DFT results

scalar-relativistic r²SCAN gives an isolated pair of neutral Be and Mg atoms (lowest electronic state found, relative to the separate atoms) (remark: not checked against measurements) an interaction energy at a separation of 1.2 Å of 11.69 eV, an interaction energy at a separation of 1.3 Å of 9.110 eV, an interaction energy at a separation of 1.4 Å of 7.137 eV, an interaction energy at a separation of 1.5 Å of 5.615 eV, an interaction energy at a separation of 1.6 Å of 4.175 eV and an interaction energy at a separation of 1.8 Å of 2.190 eV. r²SCAN predicts that grain-boundary O in bcc Mo (Σ5 (001) twist) (interstitial, 2.01 solute atoms per nm²) has a min. O-Mo interatomic distance, d<sub>min</sub> of 2.14 Å, a net atomic charge of the O solute from Bader analysis of -1.25 e and a dilation normal to the GB plane relative to the clean GB of 0.06 Å. PBEsol on rescaled r²SCAN geometries gives an unsupported 0.64-nm-thick nanosheet with (0001) faces, made of hexagonal Ru in P6<sub>3</sub>/mmc (3 atomic layers, with 7.9 Cl atoms/nm² adsorbed in an ordered layer on the top face, 300 K, current along [1-100]) (remark: not checked against measurements; the adsorbed atoms are so close that they probably repel and overlap) a G<sub>ball</sub>/W of 12.2 G₀/nm, a Sharvin conductance per unit area of 1.49 ×10¹⁵ S/m², a conductance per unit cross section relative to bulk in the ballistic limit of 1.05, a bulk-normalized conductivity (CRTA, same τ as bulk) of 0.886 and a ballistic conductance normalised by that of the bare film for the same transport direction of 0.916. rev-vdW-DF2 gives the reaction Cu(hfac)* + O* → Cu* + CF3C(O)2CHC(CF3)O* on Cu(111) (hfac: hexafluoroacetylacetonate) (remark: this method puts whole depositions too far uphill) a reaction energy at infinite separation of the adsorbed species of 0.52 eV. ωB97X-D3(BJ) gives gaseous BBr3(OMe2) (name: tribromo(dimethyl ether)boron) a zero-point energy correction of 2.450 eV. HSE gives substitutional N at the O site in amorphous Al<sub>2</sub>O<sub>3</sub> between two Ru(0001) electrodes (1.4 Å from the electrode's outer plane at interface 1, at a site bonded to 2 Al + 1 Ru, 10.5×10¹³ per cm²) (remark: one site in one model; the defect moves or rebonds away from this site; run without spin; not checked against measurements) an E<sub>f</sub> at the electrode's E<sub>F</sub> (N<sub>2</sub> and O<sub>2</sub> molecule references) of 2.31 eV. HSE gives monoclinic Y<sub>2</sub>Mo<sub>3</sub>Si<sub>4</sub> in P2<sub>1</sub>/c (r2SCAN structure, axes c < a < b) a Fermi velocity averaged over the Fermi surface of 2.98 ×10⁵ m/s. optB88-vdW//rev-vdW-DF2 predicts that Mo(OH)Cl<sub>4</sub>_ads → MoOCl<sub>4</sub>_ads + H_ads on silicon-terminated Mo<sub>3</sub>Si(110) (remark: the same calculation in rev-vdW-DF2 missed its lab check) has an activation energy from the adsorbed reactant of 1.03 eV. r²SCAN+rVV10//rev-vdW-DF2 gives the reaction PtCl2(CO)2(g) + H2(g) → Pt(s) + 2 CO(g) + 2 HCl(g) (remark: this method missed its lab check, putting depositions too far uphill) a ΔE<sub>el</sub> for the reaction of 1.17 eV, a thermodynamic driving force as ΔG of reaction at 200 °C, each gas at 1 bar of -0.27 eV, a thermodynamic driving force as ΔG of reaction at 300 °C, each gas at 1 bar of -0.55 eV and a thermodynamic driving force as ΔG of reaction at 400 °C, each gas at 1 bar of -0.82 eV. optB88-vdW//r²SCAN+rVV10 gives an inhibitor layer of (dimethylamino)trimethylsilane (bound by SiMe3(NMe2) → SiC3H9* + C2H6N*) on (110)-oriented W with a (2×1) superstructure of O in threefold hollows (one O per two surface W atoms) (1.70 nm² cell) (remark: r2SCAN+rVV10 missed its lab check on layers' densities and losses; sensitive to the site) a saturation coverage θ<sub>sat</sub> (filled until no sites remain or further molecules gain over 0.8 eV less than the first) of 1.2 molecules per nm². ωB97M-V//ωB97X-D3(BJ) predicts that the gas-phase dissociation Rh(MeCp)(C2H4)⁺ → Rh(C2H4) + MeCp⁺ (remark: not checked against measurements; a ground state's spin is unsure) has a ΔE of dissociation at 0 K of 4.67 eV. DD-r²SCAN predicts that a Nb dopant on a Si site (Nb<sub>Si</sub>) in alpha-quartz SiO<sub>2</sub> (net spin 0 μB at charge +1 and 1 μB at charge 0) (remark: the carrier changes its orbital on the way; such barriers missed their lab check, and real ones can be far lower) has a Marcus barrier for electron capture in charge state +1 of 1.35 eV. transition-state theory on r²SCAN+rVV10 (no better than guessing on published processes) predicts that the initial uptake of tetrakis(dimethylamido)hafnium with no inhibitor on bare W(110) versus AlN(0001), with NH<sub>2</sub> on three in four of the top Al atoms and NH<sub>3</sub> on the rest (precursor at 10 Pa) (remark: this method missed its lab check on sticking probabilities; first steps on ideal surfaces, not a film's selectivity; this approach missed its lab check on selectivity; uptake on W(110) may be too high) has a base-10 logarithm of the uptake rate on W(110) relative to AlN at 150 °C of 8.2, a base-10 logarithm of the uptake rate on W(110) relative to AlN at 250 °C of 8.2 and a base-10 logarithm of the uptake rate on W(110) relative to AlN at 350 °C of 8.2. r²SCAN gives an O atom (bonded to 2 Ga and 1 Zn; 3.98 Å from the defect) at an O vacancy holding one H (charge -1; as H on metal; the missing O was bonded to 2 In and 1 Ga; nearest metals Ga at 1.8 Å, In at 2.2 Å, Zn at 2.7 Å, Ga at 3.0 Å and In at 3.2 Å) in InGaZnO<sub>4</sub> in a low-density amorphous state at 4.75 g/cm³ (remark: such values missed their lab check; a learned potential made the glass; it may ionize in a larger cell; metals trap two of the electrons, and in HSE06 such forms are almost never as stable as charge +1) an oxygen-17 quadrupolar coupling C_Q of 4.73 MHz and an EFG asymmetry parameter η of 0.44. transition-state theory on optB88-vdW//r²SCAN+rVV10 predicts that the reaction O-H* + Hf(NMe2)4 → O-Hf(NMe2)3* + HNMe2 (Hf(NMe2)4 = tetrakis(dimethylamido)hafnium) at a full inhibitor layer of acetylacetone (enol) (bound by Hacac + OH* → C5H7O2* + H2O; 3.1 per nm²) on amorphous Ta2O5 with 4.7 OH per nm² (1.27 nm² cell, gas at 10 Pa) (remark: not checked against measurements; from a constrained structure, not a true saddle; one patch of a glass that a learned potential made; the slab has a lower form; with estimated vibrations) has an Arrhenius activation energy at 250 °C, relative to the adsorbed state of 0.64 eV, a log10 of the surface reaction rate constant relative to the adsorbed state, k in s⁻¹, T = 250 °C of 2.3, a log10 k<sub>r</sub> (reverse reaction, k<sub>r</sub> in s⁻¹) at 250 °C of 5.0 and a log10 of the reactive uptake coefficient at 250 °C of -7.1. transition-state theory on rev-vdW-DF2 on r²SCAN+rVV10 geometries gives one Ne atom on free-standing monolayer h-BN with a six-atom hole (one ring) whose 6 rim atoms each carry one H (remark: not checked against measurements; rough, by a factor of ten or more; no tunnelling) a log10 of the through-sheet barrier-crossing rate (s⁻¹ per pore, from the gas phase at 1 bar, 25 °C) of -6.1 and a log10 of the through-sheet barrier-crossing rate (s⁻¹ per pore, from the gas phase at 1 bar, 400 °C) of 0.9.